DFT results

| compound | space group | functional | mean atomic volume [Å3/atom] |
|---|---|---|---|
| Ru1 Ta2 V1 | #225 | r²SCAN | 16 |
| Mo1 Nb3 Se8 | #6 | rev-vdW-DF2 | 21 |
| cubic spinel cobalt ferrite | - | r²SCAN+U | 11 |
| Ge1 La2 Ni2 | #71 | r²SCAN | 20 |
| Ca1 N4 Th3 | #65 | r²SCAN+rVV10 | 17 |
| cubic perovskite caesium calcium hydride | - | r²SCAN | 20 |
| Ba1 Bi1 K1 O4 | #129 | r²SCAN | 17 |
| Al2 Sb2 Te5 | #164 | vdW-DF-cx | 28 |